At the RPBE on rescaled r2SCAN geometries level, a free-standing 0.82 nm diameter [10-10] nanowire of Ta2N (space group #164) (periodic Ta14N7 cell of 21 atoms, competing spin-polarized solution, site moments reaching 0.22 μ_B and adding up to 0.97 μ_B per cell) shows a relative energy per cell of 21 atoms (reference spin state: largest moment 0.24 μB, sum of moments 0.48 μB) of 0.014 eV.